Calculated properties

Q: What does HSE06-D3(BJ)//r2SCAN+rVV10 give for the reaction Ga-N-H* + AlMe3 → Ga-N-AlMe2* + CH4 (next cycle's ligand exchange; following N-H* + GaMe3 → N-GaMe2* + CH4 and then N-GaMe2* + NH3 → N-GaMe(NH2)* + CH4 and then N-GaMe(NH2)* + NH3 → N-Ga(NH2)2* + CH4; the grafted Ga is bonded to one N and one NH2 of the surface) on β-Si3N4(0001) with 6.0 NH2 and 6.0 NH per nm² (1.50 nm² cell) (remark: not checked against measurements)?
A: The ΔE_ads of the pre-reaction complex (negative when bound) is -1.89 eV, the reaction energy after byproduct desorption, relative to the separated reactants is -1.30 eV, the reaction energy ΔE at the best site sampled, with reactants and products at infinite separation is -2.02 eV, the energy change on going from infinitely separated reactants to surface-bound products, before any desorb is -1.43 eV and the volatile by-product desorption energy is 0.13 eV.

Q: What does harmonic transition-state theory on RPBE//rev-vdW-DF2 give for Si3H8* → SiH3SiH2* + SiH3* on Mo3Si(110) with Si termination and a N(CH3)2 precoverage of 3.7 per nm² (in-plane cell area 1.35 nm²) (remark: the layer rearranges into a higher form than its reference, and a lower one may exist; the search may have missed a lower arrangement of the layer)?
A: The log10 of the reactive sticking coefficient at 300 °C, neglecting site blocking by the layer is -9.3.

Q: What does PBEsol ΔSCF on r2SCAN+rVV10 geometries give for a surface Cu atom (bonded to 8 Cu, and to O of the adsorbate; 0.1 Å above the adsorbate-free surface's top heavy atom; one of 4 alike) beside intact adsorbed O2 on clean Cu(100) (adsorbate coverage of 0.99 per nm²)?
A: The binding energy of the Cu 2p3/2 photoemission line (zero at the Fermi level, calibrated using one measured line) is 932.34 eV and the Cu 2p3/2 core-level shift with respect to the substrate line is -0.47 eV.

Task: estimate the LAK on r2SCAN geometries result for a Zn atom (bonded to 4 O; 3.45 Å from the defect) at interstitial H (charge +1; as a hydroxyl; nearest metals Zn at 2.4 Å, Zn at 2.5 Å, Zn at 2.5 Å, Zn at 2.6 Å and Zn at 2.6 Å) in amorphous oxide of Ga and Zn in the atomic ratio 1:5 (remark: such values missed their lab check; a learned potential made the glass).
Answer: zinc-67 quadrupolar coupling C_Q 30.6 MHz

Q: What does r2SCAN give for V_{Al}–Te_{As} in zinc-blende AlAs [F-43m, #216] (lowest-energy structure taken separately for each charge) (remark: not checked against measurements)?
A: The minimum principal component of the elastic dipole tensor, charge state -2, Fermi level at the valence band maximum (positive for expansion) is -2.0 eV, the elastic dipole tensor, middle principal component, q = -2, E_F at VBM, positive if the defect expands the lattice is 0.1 eV and the largest elastic dipole eigenvalue at charge -2, Fermi energy at the valence-band maximum (positive if the lattice expands) is 0.1 eV.

Task: estimate the HSE06 result for near-interfacial C_i defect in a SiO2/Si3N4 stack (1.3 Å into the amorphous SiO2 from interface 2, bonded to 1 N + 1 O + 1 Si at charge +2, bonded to 1 O + 2 Si at charge -2) (remark: one site in one model; its depth differs with its charge).
Answer: total spin magnetization in charge state +1 1 μB, nearest-neighbor distance of the C atom, to O, charge state +1 1.318 Å, intrinsic atomic orbital charge, C atom, q = +1 -0.05 e and largest atomic Hirshfeld spin population, on C, charge state +1 0.50 μB

Q: What does r2SCAN give for cobalt impurity atoms dissolved in orthorhombic TiSi2 [Cmcm, #63] (chemical potentials bounded by the elemental phases or spontaneous vacancy formation, competing compounds not considered) (remark: this method missed its lab check; this route is in doubt)?
A: The equilibrium activation energy Q for diffusion via Ti vacancies in the Ti-rich limit, measured from its lowest-energy site is 9.55 eV and the Q (V_Ti mechanism, equilibrium, Si-rich, from the most stable site) is 6.34 eV.

Task: estimate the PBEsol result for Ruddlesden-Popper Sr5Ti4O13 with 2 Zr for Ti in 2 formula units (lowest arrangement found, stress-free, space group Cc, the ideal Ruddlesden-Popper cell's axes a ≤ b) (remark: the same calculation in PBEsol on the r2SCAN+rVV10 structure missed its lab check).
Answer: aa component of the electronic dielectric tensor 5.34, ε_∞ along b 5.34 and ε^∞_cc 5.28

Q: What does harmonic transition-state theory on RPBE//rev-vdW-DF2 give for the reaction Ir(C2H4)2(Cp)* → Ir(C2H4)2* + (Cp)* on Ir(111) precovered with 5.6 NH per nm² (in-plane cell area 1.61 nm²) (remark: the layer rearranges into a lower form than its reference; counts from the reactant's rearranged layer; the search may have missed a lower arrangement of the layer; a lower path, on which other bonds change too, may exist; the saddle is mainly another motion than the bond's breaking; may be too fast, as any rise to the separated fragments isn't counted; the reactant is unbound in this method, so this means little)?
A: The log10(k_1/s⁻¹), forward step, T = 200 °C is -13.9, the log10(k_1/s⁻¹), forward step, T = 300 °C is -9.3 and the log10(k_1/s⁻¹), forward step, T = 400 °C is -6.1.

Task: estimate the transition-state theory on ωB97M-V//r2SCAN+rVV10 result for the ligand transfer F* + Zn(CH3)2 → CH3* + ZnF(CH3), which hands CH3 to a top Al atom (originally bonded to 2 O and 2 F) on fluorinated α-Al2O3(0001), with 10.2 F per nm² (1.37 nm² cell) (remark: r2SCAN+rVV10 missed its lab check on barriers; the products lie above the transition state; the starting site has a lower form).
Answer: base-10 logarithm of the forward rate constant in s⁻¹ at 150 °C, with the adsorbed state as the initial state 10.9, base-10 logarithm of the forward rate constant in s⁻¹ at 250 °C, with the adsorbed state as the initial state 11.1 and base-10 logarithm of the forward rate constant in s⁻¹ at 350 °C, with the adsorbed state as the initial state 11.2

Task: estimate the r2SCAN+rVV10//rev-vdW-DF2 result for ScBr3* dissociation into ScBr2* + Br* on ScSi(010) (Sc/Si termination, c < a < b setting) (remark: this method puts whole depositions too far uphill).
Answer: Δ_rE for separately adsorbed species 0.43 eV

Task: estimate the rev-vdW-DF2//r2SCAN+rVV10 result for HBr adsorbed on bare zinc-blende ZnS(110) (coverage 0.82 per nm², reacted: split into Br (on Zn) and H (on S), 1 Br-H bond opened) (remark: the same calculation in r2SCAN+rVV10 missed its lab check; other products may be lower).
Answer: reactive adsorption energy E_ads vs. gas-phase adsorbate (more negative = stronger binding) -0.59 eV

Task: estimate the ωB97M-V/SMD//B3LYP-D4 result for intermediate 2 of the Ge(OH)3-OGe(OH)3 + HF2⁻ reaction in water (Ge–O scission, cluster model of GeO2) (6 further explicit waters, etchant at 1 mol/L, associative path; at this point: adduct).
Answer: Wiberg index of the scissile Ge–O bond to the leaving group 0.39, IAO-derived charge of the germanium center 1.77 e, net atomic charge of the leaving O from IAO population analysis -0.81 e and Wiberg bond index (WBI) for the new Ge-F bond 0.51

Q: What does r2SCAN+rVV10 give for the reaction Mg-O + HF → Mg-F + H-O of one molecule with one Mg-O bond in MgAl2O4 in the amorphous state (at one 1.96 Å Mg–O bond chosen for a low-energy transition state, attacked Mg bonded to 5 O, leaving O bonded to 2 Al and 1 Mg at 109° and 133° to that bond, in the product) (remark: a learned potential made the glass; other bonds change too; the attacked bond doesn't fully break)?
A: The Mg(attacked)–O(leaving) distance is 2.14 Å, the Mg(attacked)–F(molecule) distance is 2.03 Å, the distance between the F of the molecule and the transferred H is 2.25 Å and the r(leaving O···transferred H) is 0.98 Å.

Q: What does LAK on r2SCAN geometries give for an O atom (bonded to 3 In; 3.67 Å from the defect) at an O vacancy holding one H (charge -1; as H on metal; the missing O was bonded to 4 In; nearest metals In at 2.0 Å, In at 2.5 Å, In at 2.5 Å, Ga at 2.7 Å and In at 3.2 Å) in amorphous In-Ga-Zn oxide (In:Ga:Zn = 10:1:1) (remark: such values missed their lab check; a learned potential made the glass; it may ionize in a larger cell; metals trap two of the electrons, and in HSE06 such forms are almost never as stable as charge +1; includes a lasting rearrangement of the glass)?
A: The C_Q(¹⁷O) is 3.77 MHz.

Task: estimate the r2SCAN on r2SCAN+rVV10 geometries result for a Cl atom (bonded to 3 Co of the surface; one of 2 alike) of the adsorbed product of the step TiCl3* → TiCl2* + Cl* (earlier: TiCl4 dissociates at its bond to Cl) on bare Co(0001) (coverage 1.19 per nm²) (remark: the product may have lower forms).
Answer: ground-state Bader charge of Cl -0.53 e, final-state Bader charge of Cl, including the core-hole charge -0.04 e and change in adsorbate Bader electron population from the ground state to the core-hole state (overestimates electron transfer) 0.59